* a-InGaZnO$_{4}$ cooled at a rate of 270 × 10¹² K/s, O atom (bonded to 2 In and 2 Zn; 3.86 Å from the defect) at interstitial H (charge -1; as a hydroxyl; nearest metals Ga at 2.5 Å, In at 2.7 Å, Zn at 3.0 Å, In at 3.4 Å and In at 3.5 Å): HSE06 on r²SCAN geometries (remark: such values missed their lab check; a learned potential made the glass; it may ionize in a larger cell; metals trap two of the electrons, and in HSE06 such forms are almost never as stable as charge +1) NQCC C_Q for ¹⁷O -1.14 MHz